Simulation summary

According to AM05, V6Ge2P (space group P31m) has an electronic density of states near the Fermi level (within about 0.4 eV) of 0.889 states/eV per atom.